DFT results

| Compound | Space group | Case | Method | Transition level above valence band (+2/+1) [eV] | Transition level below conduction band (+2/+1) [eV] | Transition level above valence band (+1/0) [eV] | Transition level below conduction band (+1/0) [eV] | Transition level above valence band (0/-2) [eV] | Transition level below conduction band (0/-2) [eV] |
|---|---|---|---|---|---|---|---|---|---|
| GaNbO$_4$ | C2/m | $\mathrm{O_{i}}$ | r2SCAN with HSE06 band edges | 0.91 | 4.21 | 1.82 | 3.30 | 2.87 | 2.25 |